harmonic transition-state theory on optB88-vdW//rev-vdW-DF2 predicts that the splitting of surface-bound CH3OH into surface-bound CH2OH and H on the ruthenium (10-15) surface already carrying 1.8 ethylcyclopentadienyl ligands per square nanometer (1.69 nm² cell) (remark: the same calculation in rev-vdW-DF2 missed its lab check on clean surfaces' barriers; any barrier to entering the layer is left out) has a log10(sr) at 300 °C, with sr the reactive sticking coefficient without blocking by the layer of -1.5.
harmonic transition-state theory on RPBE//rev-vdW-DF2 predicts that CH3CH2I* dissociation to CH2CH2I* + H* on CH2CHCHCH2/Mo(110) with 1.8 CH2CHCHCH2 species/nm² (1.12 nm² cell) (remark: the layer has a lower arrangement that the search missed; any barrier to entering the layer is left out; the saddle is mainly another motion than the bond's breaking; further bonds break past the saddle) has a log10(sr) at 300 °C, with sr the reactive sticking coefficient without blocking by the layer of -2.9.